Si2N2O (Cmc2_1, No. 36), vacancy–F defect pair (V(Si)–F(O)), charge -1, spin 1, about C1 symmetry, nucleus: N with 2 Si at 1.64 to 1.65 Å, 3.1 Å from the atom with the most spin by PBEsol on HSE06 geometries => a_iso(¹⁴N) 28.0 MHz, b(¹⁴N) in A∥ = a + 2b 5.61 MHz, ¹⁴N nuclear quadrupole coupling constant -2.13 MHz, Voronoi spin population of the atom 0.262 electrons
wurtzite AlN (P63mc), As on Al's site, charge -1, spin 1/2, about Cs symmetry, nucleus: N with 4 Al at 1.88 to 1.90 Å, 3.33 Å from the atom with the most spin, mean of 2 alike by DD-PBE0 on HSE06 geometries (remark: this charge is never the stable one) => a_iso(¹⁴N) 5.44 MHz, b(¹⁴N) in A∥ = a + 2b 0.85 MHz, ¹⁴N nuclear quadrupole coupling constant 0.13 MHz, Voronoi spin population of the atom 0.023 electrons
β-Si3N4, Pt-on-Si substitution (Pt(Si)), charge -1, spin 1/2, about C1 symmetry, nucleus: N with 2 Si at 1.66 to 1.67 Å and 1 Pt at 1.97 Å, 1.97 Å from the atom with the most spin by DFT-HSE06 => a_iso(¹⁴N) 4.00 MHz, b(¹⁴N) in A∥ = a + 2b 2.99 MHz, ¹⁴N nuclear quadrupole coupling constant -2.04 MHz, asymmetry parameter of the electric-field-gradient (EFG) tensor 0.74, Voronoi spin population of the atom 0.053 electrons, s-projected spin magnetization within the atom's PAW sphere 0.002 electrons
hexagonal GaN, vacancy–P defect pair (V(N)–P(N)), charge 0, spin 1/2, about Cs symmetry, nucleus: N with 4 Ga at 1.93 to 1.97 Å, 4.69 Å from the atom with the most spin by DFT-HSE06 => a_iso(¹⁴N) 29.8 MHz, b(¹⁴N) in A∥ = a + 2b 3.67 MHz, ¹⁴N nuclear quadrupole coupling constant -0.15 MHz, asymmetry parameter of the electric-field-gradient (EFG) tensor 0.40, Voronoi spin population of the atom 0.078 electrons, s-projected spin magnetization within the atom's PAW sphere 0.010 electrons